With r2SCAN molecular dynamics, we obtain for the recoil ejection of H from the surface of initially clean asymmetric-dimer Ge(100)-p(2×2) with HCl added to a coverage of 0.8 × 10¹⁴ cm⁻² (PKA: H with 1 H–Ge bond to the surface, depth from topmost atom: 0.52 Å, E_PKA = 3.266 eV, direction: outward normal, cell: 1.28 nm², temperature: 0 K, one trajectory) an elevation of H relative to its starting height at an elapsed time of 2.28 fs of 0.53 Å, an elevation of H relative to its starting height at an elapsed time of 5.35 fs of 1.05 Å, an elevation of H relative to its starting height at an elapsed time of 10 fs of 1.56 Å and an elevation of H relative to its starting height at an elapsed time of 16.69 fs of 2.07 Å.